First-principles data

one K atom on free-standing monolayer h-BN with a four-atom hole (one N and its three neighbours), where it lands by r2SCAN+rVV10 (remark: this method missed its lab check) -> magnitude of z relative to the sheet midplane 1.33 Å
one W adatom on freestanding perfect h-BN monolayer with the in-plane lattice expanded by 4% biaxially, at the saddle point for penetration through the sheet by r2SCAN+rVV10 -> magnitude of z relative to the sheet midplane 0.47 Å, QB(W) 1.17 e, Hirshfeld spin population of W, N↑ − N↓ 0.12 μB, total spin magnetic moment 0 μB, minimum W–N distance 1.94 Å, minimum W–B distance 2.00 Å
one Ar atom on free-standing graphene with a six-atom hole (one ring) whose 6 rim atoms are replaced by N, at the transition state for passing through by r2SCAN+rVV10 -> separation from the middle plane of the host sheet 0.00 Å, in-plane offset d∥ relative to the defect center 0.00 Å, Bader effective charge of Ar -0.03 e, smallest separation between the guest argon and any nitrogen atom of the host sheet 2.86 Å, aperture widening (avg. in-plane shift of nearest atoms away from guest) 0.02 Å, largest shift in position of a sheet atom 0.02 Å
single Ru atom on freestanding 1T-PtS2 monolayer with two S vacancies at nearest sites on opposite faces, where the atom settles on the sheet by r2SCAN+rVV10 (remark: this method missed its lab check) -> magnitude of z relative to the sheet midplane 1.49 Å